DFT results

r²SCAN with semicore states run on amorphous oxide of In and Zn in the atomic ratio 1:2, Zn atom (bonded to 4 O at 1.99 to 2.04 Å), defect-free, quenched sample 3 (remark: such values missed their lab check; a learned potential made the glass) finished: quadrupole coupling C_Q of ⁶⁷Zn = -19.2 MHz
DFT (r2SCAN) run on non-crystalline In–Ga–Zn oxide with [In]:[Ga]:[Zn] = 1:1:2, Zn atom (neighbours O at 1.92, 2.12 and 2.13 Å; H at 1.72 Å; nearest metal Zn at 2.97 Å; 1.72 Å from the defect) at an O vacancy with one H 4.3 Å away (charge -1; as H on metal; the missing O was bonded to 2 In and 2 Zn; the metals nearest to the vacant site are In at 1.7 Å, Zn at 1.9 Å, Zn at 2.0 Å, Zn at 2.6 Å and Zn at 3.3 Å) (remark: such values missed their lab check; a learned potential made the glass; it may ionize in a larger cell; metals trap two of the electrons, and in HSE06 such forms are almost never as stable as charge +1; includes a lasting rearrangement of the glass) finished: quadrupole coupling C_Q of ⁶⁷Zn = -23.4 MHz, field-gradient asymmetry η = 0.26
r²SCAN with semicore states run on amorphous oxide of In and Zn in the atomic ratio 2:1, Zn atom (bonded to 4 O at 1.93 to 2.13 Å), defect-free, quenched sample 5 (remark: such values missed their lab check; a learned potential made the glass) finished: quadrupole coupling C_Q of ⁶⁷Zn = -22.4 MHz
HSE06 on r²SCAN geometries run on non-crystalline In–Ga–Zn oxide with [In]:[Ga]:[Zn] = 1:1:4, Zn atom (bonded to 4 O; 3.32 Å from the defect) at an O vacancy holding one H (charge -1; as H on metal; the missing O was bonded to 1 In and 2 Zn; nearest metals Zn at 1.6 Å, Zn at 1.8 Å, In at 1.8 Å, Zn at 2.8 Å and In at 2.9 Å) (remark: such values missed their lab check; a learned potential made the glass; metals trap two of the electrons, and in HSE06 such forms are almost never as stable as charge +1) finished: quadrupole coupling C_Q of ⁶⁷Zn = 15.3 MHz
LAK on r²SCAN geometries run on amorphous oxide of Ga and Zn in the atomic ratio 1:5, Zn atom (bonded to 4 O at 1.90 to 2.03 Å) (the lower in coupling of 2 such), defect-free, quenched sample 4 (remark: such values missed their lab check; a learned potential made the glass; the sign means little, as η is near 1) finished: quadrupole coupling C_Q of ⁶⁷Zn = -22.1 MHz
HSE06 on r²SCAN geometries run on amorphous oxide of Ga and Zn in the atomic ratio 1:2, Zn atom (bonded to 4 O; 3.89 Å from the defect) at an O vacancy (charge +2; the missing O was bonded to 1 Ga and 2 Zn; nearest metals Zn at 2.1 Å, Zn at 2.1 Å, Ga at 2.5 Å, Zn at 2.9 Å and Zn at 3.3 Å) (remark: such values missed their lab check; a learned potential made the glass; includes a lasting rearrangement of the glass) finished: quadrupole coupling C_Q of ⁶⁷Zn = -26.8 MHz
LAK on r²SCAN geometries run on amorphous In-Zn oxide (In:Zn = 1:5), Zn atom (bonded to 4 O; 3.45 Å from the defect) at an O vacancy holding two H (charge +2; as one H on metal and a hydroxyl; the missing O was bonded to 4 Zn; nearest metals Zn at 1.9 Å, Zn at 2.0 Å, Zn at 2.2 Å, Zn at 2.4 Å and Zn at 2.7 Å) (remark: such values missed their lab check; a learned potential made the glass; the sign means little, as η is near 1) finished: quadrupole coupling C_Q of ⁶⁷Zn = 22.2 MHz
HSE06 on r²SCAN geometries run on amorphous In-Ga-Zn oxide (In:Ga:Zn = 1:4:1), Zn atom (bonded to 4 O; 3.93 Å from the defect) at an O vacancy (charge 0; the missing O was bonded to 2 Ga and 1 Zn; nearest metals Ga at 1.5 Å, Ga at 1.6 Å, Zn at 2.2 Å, Zn at 3.6 Å and Zn at 3.6 Å) (remark: such values missed their lab check; a learned potential made the glass; the sign means little, as η is near 1) finished: quadrupole coupling C_Q of ⁶⁷Zn = -15.4 MHz
LAK on r²SCAN geometries run on melt-quenched amorphous InGaZnO₄ (quench rate 3 K/ps), Zn atom (bonded to 4 O at 1.96 to 2.03 Å), defect-free, quenched sample 6 (remark: such values missed their lab check; a learned potential made the glass) finished: quadrupole coupling C_Q of ⁶⁷Zn = 8.5 MHz
LAK on r²SCAN geometries run on amorphous oxide of In and Zn in the atomic ratio 1:3, Zn atom (bonded to 4 O; 3.03 Å from the defect) (the higher in coupling of 2 such) at an O vacancy (charge 0; the missing O was bonded to 4 Zn; nearest metals Zn at 1.2 Å, Zn at 1.5 Å, Zn at 2.6 Å, Zn at 3.0 Å and Zn at 3.0 Å) (remark: such values missed their lab check; a learned potential made the glass; it may ionize in a larger cell; includes a lasting rearrangement of the glass) finished: quadrupole coupling C_Q of ⁶⁷Zn = 25.5 MHz
LAK on r²SCAN geometries run on amorphous In-Ga-Zn oxide (In:Ga:Zn = 3:2:1), Zn atom (bonded to 4 O at 1.88 to 2.22 Å), defect-free, quenched sample 4 (remark: such values missed their lab check; a learned potential made the glass) finished: quadrupole coupling C_Q of ⁶⁷Zn = -28.3 MHz
LAK on r²SCAN geometries run on amorphous oxide of Ga and Zn in the atomic ratio 1:1, Zn atom (bonded to 4 O at 1.92 to 2.07 Å) (the higher in coupling of 2 such), defect-free, quenched sample 6 (remark: such values missed their lab check; a learned potential made the glass) finished: quadrupole coupling C_Q of ⁶⁷Zn = 23.1 MHz
DFT (r2SCAN) run on amorphous oxide of Ga and Zn in the atomic ratio 5:1, Zn atom (bonded to 4 O; 3.85 Å from the defect) at interstitial H (charge +1; as a hydroxyl; nearest metals Ga at 2.4 Å, Zn at 2.5 Å, Ga at 3.0 Å, Ga at 3.1 Å and Ga at 3.2 Å) (remark: such values missed their lab check; a learned potential made the glass) finished: quadrupole coupling C_Q of ⁶⁷Zn = -21.3 MHz, field-gradient asymmetry η = 0.55
LAK on r²SCAN geometries run on amorphous In-Ga-Zn oxide (In:Ga:Zn = 4:1:1), Zn atom (bonded to 5 O; 3.77 Å from the defect) at an O vacancy with one H 2.6 Å away (charge -1; as H on metal; the missing O was bonded to 3 In and 1 Zn; the metals nearest to the vacant site are Ga at 1.7 Å, In at 1.7 Å, In at 2.5 Å, In at 2.9 Å and Zn at 3.2 Å) (remark: such values missed their lab check; a learned potential made the glass; metals trap two of the electrons, and in HSE06 such forms are almost never as stable as charge +1) finished: quadrupole coupling C_Q of ⁶⁷Zn = 14.8 MHz
DFT (r2SCAN) run on non-crystalline In–Ga–Zn oxide with [In]:[Ga]:[Zn] = 2:1:2, Zn atom (bonded to 4 O; to 5 O without the defect; 3.65 Å from the defect) at an O vacancy (charge +2; the missing O was bonded to 1 In, 1 Ga and 1 Zn; nearest metals Zn at 2.7 Å, Zn at 2.7 Å, Ga at 2.8 Å, In at 3.1 Å and Ga at 3.6 Å) (remark: such values missed their lab check; a learned potential made the glass; includes a lasting rearrangement of the glass; the sign means little, as η is near 1) finished: quadrupole coupling C_Q of ⁶⁷Zn = 17.2 MHz, field-gradient asymmetry η = 0.95
DFT (r2SCAN) run on non-crystalline In–Ga–Zn oxide with [In]:[Ga]:[Zn] = 1:2:1, Zn atom (bonded to 4 O; 2.70 Å from the defect) at interstitial H (charge -1; as H on metal; nearest metals Ga at 1.6 Å, Ga at 2.7 Å, Zn at 2.7 Å, Zn at 3.0 Å and Zn at 3.3 Å) (remark: such values missed their lab check; a learned potential made the glass; usually not the lowest form at this charge) finished: quadrupole coupling C_Q of ⁶⁷Zn = -11.1 MHz, field-gradient asymmetry η = 0.83
HSE06 on r²SCAN geometries run on amorphous In-Ga-Zn oxide (In:Ga:Zn = 1:3:6), Zn atom (bonded to 4 O; 3.84 Å from the defect) at interstitial H (charge -1; as H on metal; nearest metals Zn at 1.7 Å, Ga at 1.7 Å, Zn at 2.5 Å, Zn at 2.9 Å and Zn at 3.1 Å) (remark: such values missed their lab check; a learned potential made the glass; usually not the lowest form at this charge; the sign means little, as η is near 1) finished: quadrupole coupling C_Q of ⁶⁷Zn = 18.9 MHz
HSE06 on r²SCAN geometries run on amorphous In-Zn oxide (In:Zn = 1:1), Zn atom (bonded to 4 O; 2.66 Å from the defect) at an O vacancy holding one H (charge +1; as H on metal; the missing O was bonded to 3 In; nearest metals In at 1.9 Å, In at 2.3 Å, In at 2.6 Å, Zn at 3.3 Å and Zn at 3.3 Å) (remark: such values missed their lab check; a learned potential made the glass; includes a lasting rearrangement of the glass) finished: quadrupole coupling C_Q of ⁶⁷Zn = 22.2 MHz
LAK on r²SCAN geometries run on amorphous oxide of Ga and Zn in the atomic ratio 2:1, Zn atom (bonded to 4 O at 1.93 to 2.04 Å), defect-free, quenched sample 8 (remark: such values missed their lab check; a learned potential made the glass) finished: quadrupole coupling C_Q of ⁶⁷Zn = -20.0 MHz
LAK on r²SCAN geometries run on non-crystalline In–Ga–Zn oxide with [In]:[Ga]:[Zn] = 2:1:3, Zn atom (bonded to 4 O at 1.95 to 2.04 Å), defect-free, quenched sample 6 (remark: such values missed their lab check; a learned potential made the glass) finished: quadrupole coupling C_Q of ⁶⁷Zn = 20.3 MHz
LAK on r²SCAN geometries run on non-crystalline In–Ga–Zn oxide with [In]:[Ga]:[Zn] = 3:1:1, Zn atom (bonded to 4 O; 3.11 Å from the defect) at an O vacancy (charge +2; the missing O was bonded to 2 In and 2 Zn; nearest metals In at 2.0 Å, In at 2.2 Å, Zn at 2.6 Å, Zn at 2.9 Å and Zn at 3.1 Å) (remark: such values missed their lab check; a learned potential made the glass; includes a lasting rearrangement of the glass) finished: quadrupole coupling C_Q of ⁶⁷Zn = -10.4 MHz